Calculated properties

| compound | case | functional | remark | energy of the transition state less that on the clean surface, both relative to the gas [eV] |
|---|---|---|---|---|
| reaction Ir(C2H4)2(acac)* → Ir(C2H4)(acac)* + C2H4* on Ir(111) precovered with 2.5 acac per nm² | 1.61 nm² cell, acac: acetylacetonate | optB88-vdW//rev-vdW-DF2 | the same calculation in rev-vdW-DF2 missed its lab check on clean surfaces' barriers; the barrier may be far too high, as the path may not begin at the reactant's lowest pose; it binds differently on the clean surface; the clean surface's value is doubtful | 2.49 |
| the reaction SiH3Cl* → SiH2Cl* + H* on Si-terminated TaSi2(10-12) precovered with 3.9 N(CH3)2 per nm² | 1.53 nm² cell | rev-vdW-DF2 | this method missed its lab check on clean surfaces' barriers; the saddle has no imaginary mode on a rigid slab; the layer rearranges into a higher form than its reference, and a lower one may exist; it binds differently on the clean surface | 0.74 |
| conversion of surface-bound HCOOH to surface-bound HCOO and one H adatom on Mo(321) with acac preadsorbed at an areal density of 1.8 nm⁻² | 1.67 nm² cell, acac: acetylacetonate | optB88-vdW//rev-vdW-DF2 | the same calculation in rev-vdW-DF2 missed its lab check on clean surfaces' barriers; the layer has a lower arrangement that the search missed; the clean surface's cell may differ in width | -0.15 |
| reaction Rh(C2H4)2(acac)* + O* → Rh(CH3C(O)CHC(CH2)O)(C2H4)2* + OH* on Rh(211) precovered with 7.9 O per nm² | 1.78 nm² cell, acac: acetylacetonate | r²SCAN+rVV10//rev-vdW-DF2 | the same calculation in rev-vdW-DF2 missed its lab check on clean surfaces' barriers; the barrier may be too high, as the path starts above the reactants' lowest state; the slab's lower magnetic state isn't used; it binds differently on the clean surface; the clean surface's cell may differ in width | 2.29 |
| reaction Sc(Me-amd)3* → Sc(Me-amd)2* + Me-amd* on Al/Sc-terminated Al3Sc(111) precovered with 2.0 Me-amd per nm² | 2.03 nm² cell, Me-amd: N,N'-dimethylacetamidinate | r²SCAN+rVV10//rev-vdW-DF2 | the same calculation in rev-vdW-DF2 missed its lab check on clean surfaces' barriers; the layer rearranges into a higher form than its reference, and a lower one may exist; it binds differently on the clean surface | 2.83 |
| the reaction MoOCl4* → MoOCl3* + Cl* on Si-terminated Mo3Si(110) precovered with 5.2 I per nm² | 1.35 nm² cell | optB88-vdW//rev-vdW-DF2 | the same calculation in rev-vdW-DF2 missed its lab check on clean surfaces' barriers; only an estimate, as no saddle converged; it binds differently on the clean surface | 1.50 |
| H₂* → 2 H* on Me-amd-precovered Ru(0001) (1.9 Me-amd nm⁻²) | 1.59 nm² cell, Me-amd: N,N'-dimethylacetamidinate | RPBE//rev-vdW-DF2 | the clean surface's cell may differ in width; the top lies below the separated reactants or products | -0.03 |
| the reaction Al(CH3)2Cl* → Al(CH3)Cl* + CH3* on Al-terminated γ-TiAl(110) precovered with 7.3 Br per nm² | 1.37 nm² cell | rev-vdW-DF2 | this method missed its lab check on clean surfaces' barriers; the layer has a lower arrangement that the search missed; the barrier may be too high, as the path starts above the reactants' lowest state; the surface itself rearranges; may include a further rebuilding of the surface; it binds differently on the clean surface | 0.88 |
| surface reaction SiH₃CH₃_ad → SiH₂CH₃_ad + H_ad on Si-terminated NbSi₂(101̄2) in the presence of 6.5 coadsorbed Br per nm² | 1.53 nm² cell | RPBE//rev-vdW-DF2 | the surface itself rearranges; it binds differently on the clean surface | 1.45 |
| reaction Ti(N(CH3)2)2Cl2* → Ti(CH3NCH2)(N(CH3)2)Cl2* + H* on Si-terminated C54-TiSi2(111) precovered with 7.3 CH3 per nm² | 1.36 nm² cell | RPBE//rev-vdW-DF2 | the layer has a lower arrangement that the search missed; the surface itself rearranges; counts from the reactant's rearranged layer; may include a further rebuilding of the surface; it binds differently on the clean surface | 0.99 |
| reaction WCl₆* → WCl₅* + Cl* on Si-terminated tetragonal WSi₂(112) precovered with 4.8 CH₃ per nm² | 1.24 nm² cell | r²SCAN+rVV10//rev-vdW-DF2 | the same calculation in rev-vdW-DF2 missed its lab check on clean surfaces' barriers; the barrier may be too high, as the path starts above the reactants' lowest state; the layer rearranges into a higher form than its reference, and a lower one may exist; it binds differently on the clean surface | 2.41 |
| reaction Ni(dmap)2* → Ni(dmap)* + dmap* on Ni/Si-terminated NiSi(111) precovered with 13.0 Si per nm² | 1.54 nm² cell, dmap: 1-dimethylamino-2-propoxide | RPBE//rev-vdW-DF2 | the search may have missed a lower arrangement of the layer; the clean surface was searched harder than the layer; it binds differently on the clean surface; the clean surface's cell may differ in width | 2.66 |